Simulation summary

defect-free fcc Cu (stretched perpendicular to the (321) plane at 0 K, zero lateral and shear strain, smallest unit cell, which cannot slip, positive values tensile) was studied in DFT (r2SCAN), where its normal stress σ_n (ε = 0%) equals 0.5 GPa, its normal stress σ_n (ε = 3%) equals 7.1 GPa, its normal stress σ_n (ε = 6%) equals 12.0 GPa, its normal stress σ_n (ε = 9%) equals 15.7 GPa, its normal stress σ_n (ε = 12%) equals 18.5 GPa and its normal stress σ_n (ε = 15%) equals 20.3 GPa.
the Σ3 (112)[1-10] symmetric tilt grain boundary in CsCl-type NiAl (pulled along its normal at 0 K with the lateral lattice held, 44-site bicrystal 4.0 Å across at its narrowest with boundaries 13 Å apart, 450 eV cutoff, strain counted from the clean bicrystal's length, tension positive) was studied in RPBE (remark: not fully relaxed), where its normal stress σ_n (ε = 16.5%) equals 12.7 GPa and its normal stress σ_n (ε = 18%) equals 14.1 GPa.